DFT results

Calculations on the yttrium scandium oxide YScO$_2$ (space group R$\bar{3}$m, no. 166) with r²SCAN yield a softest optical mode frequency at q = 0 (negative if unstable) of 146.9 cm-1.

With r²SCAN, we obtain for monoclinic WNiO$_4$ (+3% biaxial strain in the (100) plane, other dimensions held) (remark: not the ground state) a softest optical mode frequency at q = 0 (negative if unstable) of 79.14 cm-1.

With r²SCAN, we obtain for Sn$_2$Pb$_3$SeTe$_4$ (space group I4mm, no. 107) (+2.4% uniaxial strain along [100], other dimensions held) a softest optical mode frequency at q = 0 (negative if unstable) of -55.69 cm-1.

Calculations on zinc-blende MgSe (-1.5% biaxial strain in the (001) plane) with r2SCAN+D3(BJ) yield a softest optical mode frequency at q = 0 (negative if unstable) of 280.8 cm-1, an average electronic part of the relative permittivity of 4.252, a static refractive index n(0) averaged over directions of 2.062 and a double refraction (n$_e$ − n$_o$) of 0.007. Measurements on unstrained MgSe (rock salt, Fm-3m) find a refractive index of 2.44 (at 589 nm). Measurements on unstrained MgSe (rock-salt, Fm-3m) find an electronic permittivity of 5.95.

With HSE06, we obtain for Ag$_2$CaGeS$_4$ (space group I222, no. 23) (-0.75% uniaxial strain along [100]) a softest optical mode frequency at q = 0 (negative if unstable) of 34.23 cm-1.

Calculations on SnSi$_2$Ge$_3$ (space group Cm, no. 8) (+1% biaxial strain in the (001) plane) with PET-OMAD-S (machine-learned potential) yield a softest optical mode frequency at q = 0 (negative if unstable) of 64.51 cm-1.

With r²SCAN, we obtain for Al$_4$HgAs$_4$S (space group R3m, no. 160) a softest optical mode frequency at q = 0 (negative if unstable) of 26.95 cm-1.

Calculations on L12 Pt$_3$Ti (-1% uniaxial strain along [111]) with EAM (force field) yield a softest optical mode frequency at q = 0 (negative if unstable) of 91.47 cm-1.

With vdW-DF2, we obtain for the Zr-Cd-Ga compound ZrCdGa$_2$ (space group P4/mmm, no. 123) a softest optical mode frequency at q = 0 (negative if unstable) of 87.15 cm-1.

With PBEsol, we obtain for the calcium magnesium selenide CaMg$_3$Se$_4$ (space group Cm, no. 8) a softest optical mode frequency at q = 0 (negative if unstable) of 39.79 cm-1, an average electronic part of the relative permittivity of 4.642 and a static refractive index n(0) averaged over directions of 2.155.

With CHGNet 0.3.0+D3(BJ) (machine-learned potential), we obtain for Sn$_2$S$_3$Se (space group P$\bar{1}$, no. 2) a softest optical mode frequency at q = 0 (negative if unstable) of 46.96 cm-1.

Calculations on the sodium lithium tantalum sulfide Na$_2$LiTaS$_4$ (space group P$\bar{4}$2m, no. 111) (+2% uniaxial strain along [100], other dimensions held) with r²SCAN yield a softest optical mode frequency at q = 0 (negative if unstable) of 46.74 cm-1.